gas-phase reaction W(OiPr)5 → WH(OiPr)4 + Me2CO by transition-state theory on r²SCAN-D4//PBE0-D3(BJ) (remark: not checked against measurements; the saddle lies below the separated products) → log10 of the high-pressure rate constant in s⁻¹ (200 °C) -4.1, log10 of the high-pressure rate constant in s⁻¹ (300 °C) -1.1, log10 of the high-pressure rate constant in s⁻¹ (400 °C) 1.1
gas-phase reaction BH2(iPr) → BH3 + propene by transition-state theory on r²SCAN-D4//PBE0-D3(BJ) (remark: not checked against measurements; the saddle lies below the separated products) → log10 of the high-pressure rate constant in s⁻¹ (200 °C) 3.1, log10 of the high-pressure rate constant in s⁻¹ (300 °C) 5.6, log10 of the high-pressure rate constant in s⁻¹ (400 °C) 7.4
gas-phase reaction SbH2(OiPr) → SbH3 + Me2CO by transition-state theory on PBE0-D3(BJ) (remark: not checked against measurements) → log10 of the high-pressure rate constant in s⁻¹ (200 °C) -9.9, log10 of the high-pressure rate constant in s⁻¹ (300 °C) -5.9, log10 of the high-pressure rate constant in s⁻¹ (400 °C) -3.0
gas-phase reaction GeH3(NCO) → GeH2 + HNCO by transition-state theory on r²SCAN-D4//PBE0-D3(BJ) (remark: not checked against measurements) → log10 of the high-pressure rate constant in s⁻¹ (200 °C) -11.9, log10 of the high-pressure rate constant in s⁻¹ (300 °C) -7.4, log10 of the high-pressure rate constant in s⁻¹ (400 °C) -4.3
gas-phase reaction Mg(OEt)2 → Mg(OH)(OEt) + C2H4 by transition-state theory on ωB97M(2)//PBE0-D3(BJ) (remark: not checked against measurements) → log10 of the high-pressure rate constant in s⁻¹ (200 °C) -15.4, log10 of the high-pressure rate constant in s⁻¹ (300 °C) -10.3, log10 of the high-pressure rate constant in s⁻¹ (400 °C) -6.7
gas-phase reaction Ti(NEt2)(OMe)3 → TiH(OMe)3 + EtN=CHMe by transition-state theory on ωB97M-V//PBE0-D3(BJ) (remark: not checked against measurements) → log10 of the high-pressure rate constant in s⁻¹ (200 °C) -6.7, log10 of the high-pressure rate constant in s⁻¹ (300 °C) -3.3, log10 of the high-pressure rate constant in s⁻¹ (400 °C) -0.8
gas-phase reaction TiCl3(OEt) → TiCl3(OH) + C2H4 by transition-state theory on ωB97M(2)//PBE0-D3(BJ) (remark: not checked against measurements) → log10 of the high-pressure rate constant in s⁻¹ (200 °C) -11.3, log10 of the high-pressure rate constant in s⁻¹ (300 °C) -6.9, log10 of the high-pressure rate constant in s⁻¹ (400 °C) -3.8
gas-phase reaction TaCl4(NHEt) → TaCl4(NH2) + C2H4 by transition-state theory on ωB97M-V//PBE0-D3(BJ) (remark: not checked against measurements) → log10 of the high-pressure rate constant in s⁻¹ (200 °C) -16.7, log10 of the high-pressure rate constant in s⁻¹ (300 °C) -11.3, log10 of the high-pressure rate constant in s⁻¹ (400 °C) -7.5
gas-phase reaction GaMe2(NHtBu) → GaMe2(NH2) + Me2C=CH2 by transition-state theory on ωB97M-V//PBE0-D3(BJ) (remark: not checked against measurements) → log10 of the high-pressure rate constant in s⁻¹ (200 °C) -18.9, log10 of the high-pressure rate constant in s⁻¹ (300 °C) -13.2, log10 of the high-pressure rate constant in s⁻¹ (400 °C) -9.2
gas-phase reaction Ga(NEt2)3 → GaH(NEt2)2 + EtN=CHMe by transition-state theory on CCSD(T)//PBE0-D3(BJ) (remark: not checked against measurements) → log10 of the high-pressure rate constant in s⁻¹ (200 °C) -6.0, log10 of the high-pressure rate constant in s⁻¹ (300 °C) -2.6, log10 of the high-pressure rate constant in s⁻¹ (400 °C) -0.3
gas-phase reaction W(NEtMe)6 → WH(NEtMe)5 + MeN=CHMe by transition-state theory on ωB97M(2)//PBE0-D3(BJ) (remark: not checked against measurements) → log10 of the high-pressure rate constant in s⁻¹ (200 °C) -15.5, log10 of the high-pressure rate constant in s⁻¹ (300 °C) -10.5, log10 of the high-pressure rate constant in s⁻¹ (400 °C) -7.0
gas-phase reaction SeH(CF3) → Se + CHF3 by transition-state theory on ωB97M(2)//ωB97M-V (remark: not checked against measurements; the products need a change of spin) → log10 of the high-pressure rate constant in s⁻¹ (200 °C) -16.3, log10 of the high-pressure rate constant in s⁻¹ (300 °C) -11.2, log10 of the high-pressure rate constant in s⁻¹ (400 °C) -7.6
gas-phase reaction AlH2Ph → AlH + C6H6 by transition-state theory on CCSD(T)//PBE0-D3(BJ) (remark: not checked against measurements) → log10 of the high-pressure rate constant in s⁻¹ (200 °C) -19.2, log10 of the high-pressure rate constant in s⁻¹ (300 °C) -13.4, log10 of the high-pressure rate constant in s⁻¹ (400 °C) -9.4
the gas-phase reaction ZrEt4 → ZrHEt3 + C2H4 by transition-state theory on CCSD(T)//ωB97M-V (remark: not checked against measurements; the saddle lies below the separated products) → log10 of the high-pressure rate constant in s⁻¹ (200 °C) -0.2, log10 of the high-pressure rate constant in s⁻¹ (300 °C) 1.8, log10 of the high-pressure rate constant in s⁻¹ (400 °C) 3.3
gas-phase reaction SnH3(SiH3) → SnH2 + SiH4 by transition-state theory on CCSD(T)//PBE0-D3(BJ) (remark: not checked against measurements) → log10 of the high-pressure rate constant in s⁻¹ (200 °C) -2.2, log10 of the high-pressure rate constant in s⁻¹ (300 °C) 0.5, log10 of the high-pressure rate constant in s⁻¹ (400 °C) 2.4
the gas-phase reaction Sb(OEt)3 → Sb(OH)(OEt)2 + C2H4 by transition-state theory on PBE0-D3(BJ) (remark: not checked against measurements) → log10 of the high-pressure rate constant in s⁻¹ (200 °C) -14.4, log10 of the high-pressure rate constant in s⁻¹ (300 °C) -9.5, log10 of the high-pressure rate constant in s⁻¹ (400 °C) -6.1
gas-phase reaction SiMe2(NMe2)2 → SiHMe2(NMe2) + MeN=CH2 by transition-state theory on PBE0-D3(BJ) (remark: not checked against measurements) → log10 of the high-pressure rate constant in s⁻¹ (200 °C) -22.5, log10 of the high-pressure rate constant in s⁻¹ (300 °C) -16.3, log10 of the high-pressure rate constant in s⁻¹ (400 °C) -11.9
gas-phase reaction Ga(NHtBu)3 → Ga(NH2)(NHtBu)2 + Me2C=CH2 by transition-state theory on ωB97M-V//PBE0-D3(BJ) (remark: not checked against measurements) → log10 of the high-pressure rate constant in s⁻¹ (200 °C) -17.0, log10 of the high-pressure rate constant in s⁻¹ (300 °C) -11.8, log10 of the high-pressure rate constant in s⁻¹ (400 °C) -8.1
gas-phase reaction Zn(NEtMe)2 → ZnH(NEtMe) + MeN=CHMe by transition-state theory on r²SCAN-D4//PBE0-D3(BJ) (remark: not checked against measurements) → log10 of the high-pressure rate constant in s⁻¹ (200 °C) -4.5, log10 of the high-pressure rate constant in s⁻¹ (300 °C) -1.3, log10 of the high-pressure rate constant in s⁻¹ (400 °C) 0.9
gas-phase reaction ZnHBr → Zn + HBr by transition-state theory on ωB97M-V//PBE0-D3(BJ) (remark: not checked against measurements; the program warned about an electronic state) → log10 of the high-pressure rate constant in s⁻¹ (200 °C) -17.3, log10 of the high-pressure rate constant in s⁻¹ (300 °C) -11.8, log10 of the high-pressure rate constant in s⁻¹ (400 °C) -7.9
gas-phase reaction ZnH(NiPr2) → ZnH(NHiPr) + propene by transition-state theory on PBE0-D3(BJ) (remark: not checked against measurements) → log10 of the high-pressure rate constant in s⁻¹ (200 °C) -15.1, log10 of the high-pressure rate constant in s⁻¹ (300 °C) -10.1, log10 of the high-pressure rate constant in s⁻¹ (400 °C) -6.6
the gas-phase reaction GaMe2(NEt2) → GaMe2(NHEt) + C2H4 by transition-state theory on r²SCAN-D4//PBE0-D3(BJ) (remark: not checked against measurements) → log10 of the high-pressure rate constant in s⁻¹ (200 °C) -16.6, log10 of the high-pressure rate constant in s⁻¹ (300 °C) -11.3, log10 of the high-pressure rate constant in s⁻¹ (400 °C) -7.5
gas-phase reaction SeH(NEt2) → Se + HNEt2 by transition-state theory on ωB97M-V//PBE0-D3(BJ) (remark: not checked against measurements; the products need a change of spin) → log10 of the high-pressure rate constant in s⁻¹ (200 °C) -2.3, log10 of the high-pressure rate constant in s⁻¹ (300 °C) 0.4, log10 of the high-pressure rate constant in s⁻¹ (400 °C) 2.4
gas-phase reaction BMe2(NHiPr) → BHMe2 + HN=CMe2 by transition-state theory on PBE0-D3(BJ) (remark: not checked against measurements; the saddle lies below the separated products) → log10 of the high-pressure rate constant in s⁻¹ (200 °C) -11.0, log10 of the high-pressure rate constant in s⁻¹ (300 °C) -6.7, log10 of the high-pressure rate constant in s⁻¹ (400 °C) -3.7